Simulation summary

* tetragonal CsRb (P4/mmm), neutral Cs-on-Rb antisite, Cs-rich limit, 32-atom supercell: DFT (PBE) formation energy 0.00 eV
* monoclinic TaMoS4 (Cm), nanosheet, layer count 1: PBE+D3(BJ) cleavage energy 0.59 J/m2